crystal  space group  case  method  computed bandgap energy [eV]
Y3ScO6  R3  -1.6% uniaxial strain along [0001]  GGA-PBEsol  4.44